Simulation summary

Cu(BF₄)F [C2/c], (110) face by DFT-r2SCAN → O adsorption energy (r2SCAN) 4.607 eV, DFT-r2SCAN OOH adsorption energy 4.36 eV, E_ads(O) − E_ads(OOH) (r²SCAN) 0.24 eV
YWN₂ [P1̄] by DFT-r2SCAN → modulus of elasticity in shear 153 GPa, modulus of elasticity 382 GPa
olivine-type Mg2SiS4 [Pnma] by DFT-HSE06 → theoretical direct gap Eg^dir 4.03 eV, density ρ 2.43 g cm⁻³, signed distance to the hull of all other phases (positive above) -30 meV/atom
chalcopyrite copper aluminum disulfide by an optimally tuned hybrid (PBE-based, with a spin-orbit correction) → min. direct gap minus Eg (optimally tuned hybrid DFT) 0.00 eV